{"compound": "Mg2OsCu3 (11-26) surface", "space_group": "R-3m", "method": "r²SCAN", "work function [eV]": 4.1}
{"compound": "BaSr3Bi2O", "space_group": "I4mm", "method": "HSE", "energy of formation [eV/atom]": -1.6}
{"compound": "Li2FeGaO4", "space_group": "P2/m", "system": "(111) surface", "method": "RPBE", "remark": "on (111), C nearest to Ga, O to Fe", "energy of CO2's fragments side by side in RPBE [eV]": 2.64}
{"compound": "YNiGa", "space_group": "Pnma", "method": "r²SCAN", "energy of formation [eV/atom]": -0.7}
{"compound": "Zr5N2 (20-1) surface", "space_group": "C2/c", "method": "r²SCAN", "remark": "on the Zr side of (20−1), with the saddle 0.94 eV below the gas", "barrier to splitting gaseous H2O in r2SCAN [eV]": 0.00}
{"compound": "Hf4NiGa (101) surface", "space_group": "P4/mcc", "system": "spin-unpolarized", "method": "GGA-PBEsol", "surface energy [J/m2]": 2.0}
{"compound": "PdPtSi2", "space_group": "P21/m", "method": "r²SCAN", "density [g/cm³]": 9.94, "energy above competing phases [meV/atom]": -8, "cohesive energy [eV/atom]": 5.39, "states at Fermi level [per eV per atom]": 0.24}
{"compound": "Y7TaSi8O28", "space_group": "P1", "method": "r²SCAN", "energy of formation [eV/atom]": -3.4}
{"compound": "ZnInGaO4", "space_group": "P21/m", "method": "r2SCAN+rVV10", "bulk modulus [GPa]": 175}
{"compound": "ordered Hf0.25Zr0.75N", "space_group": "R-3m", "method": "r²SCAN", "density [g/cm³]": 8.83, "energy above competing phases [meV/atom]": 33, "cohesive energy [eV/atom]": 7.25, "states at Fermi level [per eV per atom]": 0.30}
{"compound": "Nb3B2", "space_group": "P4/mbm", "method": "r2SCAN, for its lowest face", "surface energy [J/m²]": 2.95, "work function [eV]": 4.20, "experiment": "work function 3.3 eV (thermionic emission)"}
{"compound": "ordered Sn0.75Ge0.25O2", "space_group": "Immm", "method": "HSE", "remark": "or more", "least vertical distance from the electrons' band to the next, near its edge, in HSE06 [eV]": 3}